Calculated properties

At the r²SCAN level, the Sr₂Ti₂As₂OF₂ (100) surface (space group I4/mmm, #139) (8.0 Å thick film) shows an ionisation energy of 2.7 eV.
According to GGA-PBEsol, the Sr₂MgSb₂ (010) surface (space group Cmc2₁, #36) (8.8 Å thick film) has an ionisation energy of 3.2 eV.
At the EV93 level, the ordered PbS₀.₅Se₀.₅ (101) surface (space group I4₁/amd, #141) (10.7 Å thick film) shows an ionisation energy of 4.1 eV.
According to HSEsol, the Sr₃SeTe₂ (100) surface (space group Immm, #71) (9.1 Å thick film) has an ionisation energy of 4.8 eV.
According to HISS, a (11-20) film of BaMoF6 (about 11 Å thick (on the ordered crystal's own axes), with Br for the outermost F) has an ionisation energy of 7.7 eV.
According to HSE, the ordered Cd₀.₈Hg₀.₂S₀.₈Se₀.₂ (010) surface (space group Cm, #8) (4.2 Å thick film) has an ionisation energy of 6.4 eV.
At the DFT-LDA level, an ultrathin sheet of LaPtI shows an ionisation energy of 5.4 eV.
According to r²SCAN, the (100) surface of CdZn2O3 (space group I-4m2) (5.0 Å film) has an ionisation energy of 5.6 eV.
According to r²SCAN, the Tl₂SeI₄ (101) surface (space group I4/mmm, #139) (17.6 Å thick film) has an ionisation energy of 5.5 eV.
According to GGA-PBEsol, the ordered Ge₀.₈Si₀.₂ (100) surface (space group C2/m, #12) (hydrogen-terminated film, 5.7 Å thick) has an ionisation energy of 4.9 eV.
According to HSE, the CaLaCuTe₃ (110) surface (space group P2₁/m, #11) (7.7 Å thick film) has an ionisation energy of 4.9 eV.
At the GGA-PBEsol level, the (10-10) surface of KIBr2 (space group R-3m) (9.1 Å film) shows an ionisation energy of 6.0 eV.
At the DFT-LDA level, an ultrathin sheet of ordered InTe₀.₅Se₀.₅ (space group P3̄m1, #164) (1L) (remark: doubtful) shows an ionisation energy of 5.6 eV.
At the DFT-LDA level, the Na₂ScO₆I (112̄0) surface (space group R3̄, #148) (5.5 Å thick film) shows an ionisation energy of 5.8 eV.
At the r²SCAN level, the CsRb₂LaF₆ (010) surface (space group C2/m, #12) (14.0 Å thick film) shows an ionisation energy of 7.1 eV.
According to MGGAC, an ultrathin sheet of ordered HfS₁.₅Se₀.₅ (space group P2₁/m, #11) (number of layers: 3) (remark: doubtful) has an ionisation energy of 6.8 eV.